Simulation summary

corundum-type Mg4Nb2O9, (0001) surface
functional: DFT (r2SCAN)
surface energy σ: 1.21 J/m²

La2CuTe (R-3m), (10-11) surface
functional: DFT (r2SCAN)
surface energy σ: 0.75 J/m²

Sc4Ti2C5 (C2/m), (131) surface
functional: DFT (r2SCAN)
surface energy σ: 1.35 J/m²

Sc5GaS4 (I4/m), (310) surface
functional: DFT (r2SCAN)
surface energy σ: 0.73 J/m²

TbYSb2 (P4/mmm), (001) surface
functional: r2SCAN+rVV10
surface energy σ: 0.76 J/m²

CaAl3 (R-3m), (01-15) surface
functional: DFT (r2SCAN)
surface energy σ: 0.92 J/m²

Hg3SeS2 (Cc), (13-3) surface
functional: r2SCAN+rVV10
surface energy σ: 0.35 J/m²

V3Be2Si (Cmcm), (112) surface
functional: DFT (r2SCAN)
surface energy σ: 2.88 J/m²

Ba2Ni2GeP (C2/m), (010) surface
functional: DFT (r2SCAN)
surface energy σ: 0.54 J/m²

Cd21PtSe22 (P-1), (001) surface
functional: DFT (r2SCAN)
surface energy σ: 0.36 J/m²

Ca2MgScAlSiS8 (P2_1/m), (111) surface
functional: DFT (r2SCAN)
surface energy σ: 0.68 J/m²

BaNb3O6 (R32), (0001) surface
functional: DFT (r2SCAN)
surface energy σ: 0.96 J/m²

Na2Mo3Se4 (P-1), (010) surface
functional: DFT (r2SCAN)
surface energy σ: 0.36 J/m²

TlIn18Sb5S36 (Pm), (111) surface
functional: DFT (r2SCAN)
remark: perhaps lowered by a distortion
surface energy σ: 0.26 J/m²

K3SeF (Pnma), (100) surface
functional: DFT (r2SCAN)
surface energy σ: 0.27 J/m²

AgInSi2O6 (C2/c), (22-1) surface
functional: DFT (r2SCAN)
surface energy σ: 1.04 J/m²

RhZnAl2 (Cmme), (110) surface
functional: DFT (r2SCAN)
surface energy σ: 0.85 J/m²

Mg2Zr5O12 (P-1), (4-10) surface
functional: DFT (r2SCAN)
surface energy σ: 1.10 J/m²

rubidium tetrachloroaurate(III) (RbAuCl4) (C2/c), (10-1) surface
functional: r2SCAN+rVV10
surface energy σ: 0.18 J/m²

orthorhombic κ-gallium sesquioxide, (110) surface
functional: DFT (r2SCAN)
surface energy σ: 1.46 J/m²

Hf2Zr2C3Bi2 (P-3m1), (0001) surface
functional: DFT (r2SCAN)
surface energy σ: 0.05 J/m²

ordered Mg0.25Zn0.75O (Pmn2_1), (210) surface
functional: DFT (r2SCAN)
surface energy σ: 1.20 J/m²

NaLu6Pt7 (R-3), (21-30) surface
functional: DFT (r2SCAN)
surface energy σ: 1.26 J/m²

cadmium thiogermanate (Cd4GeS6) (Cc), (11-1) surface
functional: DFT (r2SCAN)
surface energy σ: 0.41 J/m²

Ti2W2AlC3 (P6_3/mmc), (10-11) surface
functional: DFT (r2SCAN)
surface energy σ: 2.37 J/m²

Mg2In12Sn10PTe23 (Imm2), (011) surface
functional: r2SCAN+rVV10
surface energy σ: 0.39 J/m²

ZrReSi (P-62m), (10-10) surface
functional: DFT (r2SCAN)
surface energy σ: 2.90 J/m²

TiGaAl2 (I4/mmm), (001) surface
functional: DFT (r2SCAN)
surface energy σ: 1.76 J/m²

CsLi4BaSrLaAl12N16 (I-4), (310) surface
functional: DFT (r2SCAN)
remark: may be polar
surface energy σ: 1.46 J/m²

uzonite (tetraarsenic pentasulfide), (10-1) surface
functional: r2SCAN+rVV10
surface energy σ: 0.14 J/m²

Cu4GeS4 (P21/c), (010) surface
functional: DFT (r2SCAN)
surface energy σ: 0.31 J/m²

CaNb2Ir2 (I4/mmm), (103) surface
functional: DFT (r2SCAN)
surface energy σ: 1.82 J/m²